First-principles data

TmNi9Si2 (I41/amd) by DFT (PBE) => volume per atom 12.1 A^3/atom
hexagonal Mo1 S4 Sn1 (P6̄m2) by r2SCAN+rVV10 (remark: doubtful: the gap is so narrow that the bands may be inverted) => me* 0.56 mₑ
wurtzite AlSb by GW (G₀W₀@LDA) => calculated min. direct gap 1.393 eV; vs measured: AlSb (F-43m): smallest direct gap 2.22 eV (300 K, optical)
rhombohedral Cl1 I1 Ni1 O8 (R3) by HSE06 hybrid DFT => calculated Eg 3.84 eV